Computed values

Compound  Space group  Theory  Formation energy per atom [eV per atom]
ThPd<sub>5</sub>Ag<sub>2</sub>  I4/mmm, No. 139  r2SCAN  -0.55
Y2SbSe  Pmmn  r2SCAN  -1.71
AgCd<sub>2</sub>AlO<sub>4</sub>  I-42m, No. 121  B3LYP  -1.67
SmPtGa  Pnma  r2SCAN  -1.17
In<sub>2</sub>Ga<sub>4</sub>O<sub>9</sub>  P-3c1, No. 165  HSE06  -1.79
IrTe<sub>6</sub>I<sub>3</sub>  R-3c, No. 167  HSE06+D3  -0.21
Cu<sub>2</sub>Ge  P6<sub>3</sub>/mmc, No. 194  r2SCAN  0.16
MgGa<sub>2</sub>SiN<sub>4</sub>  I-42m, No. 121  r2SCAN  -0.97
Zr<sub>3</sub>GeO<sub>8</sub>  I-42m, No. 121  HSE06  -3.12
ilmenite-type ZnSnO3  R-3  rev-vdW-DF2  -1.64
hexagonal Y<sub>3</sub>Ge<sub>5</sub>  P-62c, No. 190  r2SCAN  -0.78
Ba<sub>5</sub>OS<sub>4</sub>  I4, No. 79  HSE06  -2.31
SiC<sub>4</sub>N<sub>4</sub>H<sub>10</sub>  C2/c, No. 15  r2SCAN  -0.22
AgZn<sub>2</sub>BO<sub>4</sub>  Pmn2<sub>1</sub>, No. 31  r2SCAN  -1.64
La<sub>2</sub>Bi<sub>4</sub>O<sub>9</sub>  C2, No. 5  r2SCAN  -2.09
Y<sub>3</sub>VO<sub>6</sub>  Ia-3, No. 206  r²SCAN+U  -3.53
Ta<sub>2</sub>Se  P4/nmm, No. 129  optB86b-vdW  -0.46
MgNi2Sn2  Pmmn  r2SCAN  -0.24
Mg2GaSbO6  R3  r2SCAN  -2.32
Ga  Fm-3m  PBEsol  0.02
Sr<sub>2</sub>Cu<sub>2</sub>ZrS<sub>5</sub>  C2/m, No. 12  r²SCAN+rVV10  -1.67
La<sub>2</sub>Fe<sub>2</sub>Ni<sub>15</sub>  R-3m, No. 166  r2SCAN  -0.15
K<sub>2</sub>PdS<sub>2</sub>  Immm, No. 71  HSE06  -1.04
AcMgPb  I4/mmm, No. 139  PBEsol  -0.45